Simulation summary

Calculations on cleavage along the (01-12) plane of rhombohedral LiTaO3 (lithium tantalate) (space group R3c) (LiNbO3-type structure, cut between atomic planes 1.03 Å apart, with Li outermost on one side and O on the other) with DFT (r2SCAN) (remark: may depend on the slab's thickness) yield a max. atomic magnetic moment (rigid cleavage, fully separated) of 0.10 μB. With DFT (r2SCAN), we obtain for a free-standing 1.32 nm diameter [111] nanowire of CoSi (space group P213) (98 atoms per repeat, as Co49Si49) (remark: magnetic here, unlike the bulk, perhaps spuriously) a largest atomic moment, m_max of 1.46 μB, a minimum local magnetic moment (negative if antiparallel to the largest) of -0.24 μB and a Σμ_i over all atoms in the 98-atom cell of 26.27 μB.